Calculated properties

amorphous InGaZnO4 quenched at 270 K/ps, O atom (bonded to 1 In, 1 Ga and 1 Zn; 3.41 Å from the defect) at interstitial H (charge +1; as a hydroxyl; nearest metals Ga at 2.4 Å, Zn at 2.4 Å, Zn at 2.6 Å, Zn at 2.9 Å and Zn at 3.2 Å) by DFT (r2SCAN) (remark: such values missed their lab check; a learned potential made the glass) => ¹⁷O quadrupole coupling constant (C_Q) 4.60 MHz, η_Q 0.44